First-principles data

dissociation of adsorbed (CH3)2NNH2 into adsorbed CH3N(CH2)NH2 and H on Br-precovered Mo(110) (5.3 Br atoms per nm²), A = 1.12 nm² / rev-vdW-DF2 (remark: this method missed its lab check on clean surfaces' barriers) / transition-state energy relative to the adsorbed reactant: 0.51 eV / transition-state destabilization relative to the clean surface, both energies referenced to the gas (positive = less stable): 0.69 eV
elementary step CH3CH2I* → C2H5* + I* on I-covered Rh(111) with 5.0 preadsorbed I atoms per nm², A = 1.01 nm² / r²SCAN+rVV10//rev-vdW-DF2 (remark: the same calculation in rev-vdW-DF2 missed its lab check on clean surfaces' barriers; the slab's lower magnetic state isn't used) / transition-state energy relative to the adsorbed reactant: 0.77 eV / ETS − E(separately adsorbed products): 1.18 eV / transition-state destabilization relative to the clean surface, both energies referenced to the gas (positive = less stable): 1.23 eV
reaction Ir(Me-amd)(CO)2* → Ir(CO)2* + Me-amd* on Ir(111) precovered with 7.4 Si per nm², 1.61 nm² cell, Me-amd: N,N'-dimethylacetamidinate / rev-vdW-DF2 (remark: this method missed its lab check on clean surfaces' barriers; the surface itself rearranges; the barrier may be far too high, as the path may not begin at the reactant's lowest pose; the path may rise further; only an estimate, as no saddle converged) / transition-state energy relative to the adsorbed reactant: 1.40 eV